According to r2SCAN+U, RbMnOCl2 (I4/mcm) has an average volume per atom of 21 Å3/atom.